Computed values

1. tetragonal ordered Mg0.5Zn0.5Te (P-4m2, no. 115), As(Te): r²SCAN+rVV10, against HSE06's band edges acceptor ionisation energy (EA − EV) 0.73 eV, depth of the deepest CTL from the closest band edge 0.73 eV
2. CdI2-type SiS2 (P-3m1), Mn on Si's site: r²SCAN+rVV10, against HSE06's band edges acceptor ionisation energy (EA − EV) 1.91 eV, depth of the deepest CTL from the closest band edge 0.31 eV
3. open-framework Si (Si24) (Cmcm), Cr on Si's site: r²SCAN, against HSE06's band edges acceptor ionisation energy (EA − EV) 0.65 eV, depth of the deepest CTL from the closest band edge 0.38 eV
4. monoclinic Ag2CdSiSe3S (Cm, no. 8), Ga(Si): a hydrogen-like model (on r²SCAN+rVV10's band mass) (remark: a hydrogen-like estimate) acceptor ionisation energy (EA − EV) 0.11 eV, depth of the deepest CTL from the closest band edge 0.11 eV
5. Zn2Si2SbAs3 (C2), Ag on Zn's site: r²SCAN, against HSE06's band edges acceptor ionisation energy (EA − EV) 0.09 eV, depth of the deepest CTL from the closest band edge 0.09 eV
6. RhSe2Cl7 (P21/c), Li on Rh's site: r²SCAN+rVV10, against HSE06's band edges acceptor ionisation energy (EA − EV) 2.01 eV, depth of the deepest CTL from the closest band edge 1.24 eV
7. orthorhombic Cs2Se2 (Pbam, no. 55), H(i): r²SCAN+rVV10, against HSE06's band edges acceptor ionisation energy (EA − EV) 0.80 eV, depth of the deepest CTL from the closest band edge 0.80 eV, formation energy of H_i⁺ at the VBM 0.83 eV
8. Ba2Bi2O5 (P21/c), Na on Bi's site: r²SCAN, against HSE06's band edges acceptor ionisation energy (EA − EV) 1.05 eV, depth of the deepest CTL from the closest band edge 1.13 eV